Calculated properties

Mg4Pt5In (P4/mmm, tetragonal)
functional: DFT (r2SCAN)
colour CIELAB (L*): 80
colour CIELAB (a*): 3
colour CIELAB (b*): 1
colour CIELAB (C*): 4

SnVSe2 (P-6m2)
functional: DFT (r2SCAN)
colour CIELAB (L*): 73
colour CIELAB (a*): 4
colour CIELAB (b*): 5
colour CIELAB (C*): 7

Sc4RhZn2In (R-3m, rhombohedral)
functional: DFT (r2SCAN)
colour CIELAB (L*): 73
colour CIELAB (a*): 2
colour CIELAB (b*): 3
colour CIELAB (C*): 4

MgPd2Ga2 (C2/c, monoclinic)
functional: DFT (r2SCAN)
colour CIELAB (L*): 80
colour CIELAB (a*): 0.00
colour CIELAB (b*): 6
colour CIELAB (C*): 6